Calculated properties

the decomposition of SiH<sub>2</sub>Cl<sub>2</sub>* to SiHCl<sub>2</sub>* + H* over silicon-terminated TaSi<sub>2</sub>(10-12) with preadsorbed fluorine (15.7 atoms/nm²) (A = 1.53 nm²) was studied in harmonic transition-state theory on RPBE//rev-vdW-DF2 (remark: the layer has a lower arrangement that the search missed; the surface itself rearranges; counts from the reactant's rearranged layer; the search may have missed a lower arrangement of the layer; may include a further rebuilding of the surface), where its log10 γ (reaction probability per gas-phase collision with the surface, no blocking by the layer, 300 °C) equals -26.6.
Within harmonic transition-state theory on r2SCAN+rVV10//rev-vdW-DF2, HI(a) → H(a) + I(a) on the Mo(110) surface predosed with bromine to a coverage of 6.2 atoms/nm² (A = 1.12 nm²) (remark: the same calculation in rev-vdW-DF2 missed its lab check on clean surfaces' barriers; any barrier to entering the layer is left out; the saddle is mainly another motion than the bond's breaking) is found to have a log10 γ (reaction probability per gas-phase collision with the surface, no blocking by the layer, 300 °C) of 0.0.
Al(C<sub>2</sub>H<sub>5</sub>)<sub>3</sub>* → Al(C<sub>2</sub>H<sub>5</sub>)<sub>2</sub>* + C<sub>2</sub>H<sub>5</sub>* on Cp-precovered (2.5 nm⁻²) Al/Sc-terminated Al<sub>3</sub>Sc(111) (A = 2.03 nm²) was studied in harmonic transition-state theory on optB88-vdW//rev-vdW-DF2 (remark: the same calculation in rev-vdW-DF2 missed its lab check on clean surfaces' barriers; any barrier to entering the layer is left out; may be too fast, as any rise to the separated fragments isn't counted), where its log10 γ (reaction probability per gas-phase collision with the surface, no blocking by the layer, 300 °C) equals -0.5.
the reaction CH<sub>3</sub>CH<sub>2</sub>I* → CH<sub>2</sub>CH<sub>2</sub>I* + H* on Ru(0001) precovered with 0.6 p-cymene per nm² (1.59 nm² cell, cymene: p-cymene) was studied in harmonic transition-state theory on RPBE//rev-vdW-DF2 (remark: any barrier to entering the layer is left out; the saddle is mainly another motion than the bond's breaking; may be too fast, as any rise to the separated fragments isn't counted; a reactant or product has no intact minimum; further bonds break past the saddle), where its log10 γ (reaction probability per gas-phase collision with the surface, no blocking by the layer, 300 °C) equals -2.2.
Within harmonic transition-state theory on optB88-vdW//rev-vdW-DF2, the reaction Ir(EtCp)(chd)* → Ir(EtCp)* + chd* on Ir(211) precovered with 7.7 CO per nm² (1.82 nm² cell, chd: 1,3-cyclohexadiene) (remark: the same calculation in rev-vdW-DF2 missed its lab check on clean surfaces' barriers; the barrier may be far too high, as the path may not begin at the reactant's lowest pose; the saddle has no imaginary mode on a rigid slab; may be too fast, as any rise to the separated fragments isn't counted) is found to have a log10 γ (reaction probability per gas-phase collision with the surface, no blocking by the layer, 300 °C) of -0.1.
Within harmonic transition-state theory on rev-vdW-DF2, Ru(CO)<sub>5</sub>* → Ru(CO)<sub>4</sub>* + CO* on Ru-precovered, Al-terminated RuAl(100) (22.3 Ru/nm²) (A = 1.61 nm²) (remark: this method missed its lab check on clean surfaces' barriers; the program warned about an electronic state; the search may have missed a lower arrangement of the layer; no saddle was found on the path; may be too fast, as any rise to the separated fragments isn't counted) is found to have a log10 of the reactive sticking coefficient at 300 °C of 0.0.
Within harmonic transition-state theory on optB88-vdW//rev-vdW-DF2, the dissociation step *RhCl(CO)<sub>2</sub> → *RhCl(CO) + *CO on Si/Rh(211) with 3.7 Si atoms per nm² already on the surface (A = 1.07 nm²) (remark: the same calculation in rev-vdW-DF2 missed its lab check on clean surfaces' barriers; may be too fast, as any rise to the separated fragments isn't counted) is found to have a log10 of the reactive sticking coefficient at 300 °C of 0.0.
the surface step Ti(CH<sub>3</sub>)Cl<sub>3</sub>* → TiCl<sub>3</sub>* + CH<sub>3</sub>* on Si-terminated C54-TiSi<sub>2</sub>(111) with a preadsorbed Ti coverage of 17.6 nm⁻² (A = 1.36 nm²) was studied in harmonic transition-state theory on optB88-vdW//rev-vdW-DF2 (remark: the same calculation in rev-vdW-DF2 missed its lab check on clean surfaces' barriers; may be too fast, as any rise to the separated fragments isn't counted), where its log10 of the reactive sticking coefficient at 300 °C equals 0.0.